First-principles data

According to LDA, a neutral Ga-on-As antisite (next to 4 Ga) in Ga2BAs3 (I-4m2) (54-atom cell, from the pure elements) (remark: doubtful: it includes the strain energy of another functional's geometry) has a formation enthalpy of 1.5 eV.
At the LDA level, Va_{Mg}^× (site 2 of 2) in monoclinic Mg2Cd3ZnSe6 (Cm, no. 8) (36-atom cell, from the pure elements) (remark: doubtful: it includes the strain energy of another functional's geometry) shows a formation enthalpy of 5.1 eV.
At the SG4 level, Va_{Pb}^× (next to 2 S and 4 Se) in monoclinic Pb7S3Se4 (C2/m, no. 12) (28-atom cell, from the pure elements) (remark: doubtful: it includes the strain energy of another functional's geometry) shows a formation enthalpy of 2.3 eV.
At the PBEsol level, a neutral N vacancy (site 2 of 5) in Ga7AlN5P3 (Pm) (32-atom cell, from the pure elements) shows a formation enthalpy of 1.5 eV.
According to PET-MAD-S 1.6 (machine-learned potential), a neutral Pt vacancy in Ba2PtGa (R3m) (28-atom cell, from the pure elements) has a formation enthalpy of 2.3 eV.
At the r²SCAN level, Va_{O}^× (site 2 of 3) in monoclinic NiTl2PbO6 (C2, no. 5) (30-atom cell, from the pure elements) shows a formation enthalpy of 1.5 eV.
At the r²SCAN level, Va_{Ir}^× (5-fold site) in tetragonal La2Ir3PtSn4 (P-4m2, no. 115) (30-atom cell, from the pure elements) shows a formation enthalpy of 1.1 eV.
At the AM05 level, H_{i}^× in orthorhombic Na2AgP (Cmcm, no. 63) (32-atom cell, from the pure elements) (remark: doubtful: it includes the strain energy of another functional's geometry) shows a formation enthalpy of 0.7 eV.
At the r²SCAN level, Va_{La}^× (next to 4 Ge and 2 I) in triclinic La6Ge3I5 (P-1, no. 2) (28-atom cell, from the pure elements) shows a formation enthalpy of 4.7 eV.
At the LDA level, a neutral F vacancy (next to 1 Hg and 2 Li) in Li2HgHF6 (C2/m) (30-atom cell, from the pure elements) (remark: doubtful: it includes the strain energy of another functional's geometry) shows a formation enthalpy of 1.5 eV.
According to HSE06, a neutral Si vacancy (site 3 of 7) in TaTi7Si7Ge (Pm) (32-atom cell, from the pure elements) (remark: doubtful: it includes the strain energy of another functional's geometry) has a formation enthalpy of 1.7 eV.
According to PBEsol, Va_{Pt}^× (site 1 of 3) in tetragonal Ba2Pt4Ga3Sn (P-4m2, no. 115) (30-atom cell, from the pure elements) has a formation enthalpy of 1.2 eV.
At the r²SCAN level, a neutral Ni-on-Pt antisite (next to 7 Ni and 5 Pt) in Pt7Ni5 (P2/m) (24-atom cell, Pt-rich) shows a formation enthalpy of 0.4 eV.
At the r²SCAN level, Va_{Co}^× in hexagonal CeCo3B2 (P6/mmm, no. 191) (36-atom cell, from the pure elements) shows a formation enthalpy of 2.4 eV.
At the PBEsol level, Va_{Se}^× in a sheet of In2SeS (32-atom cell, from the pure elements) shows a formation enthalpy of 2.1 eV.
At the N12 level, a neutral Rh-on-Zn antisite in CaRhZn (C2/m) (36-atom cell, from the pure elements) (remark: doubtful: it includes the strain energy of another functional's geometry) shows a formation enthalpy of 0.1 eV.